DFT results

[WC] Si2GeO6 (C222) (remark: doubtful: it includes the strain energy of another functional's geometry): energy of mixing from SiO2 and GeO2 in the P6222 structure = 4.249 meV/atom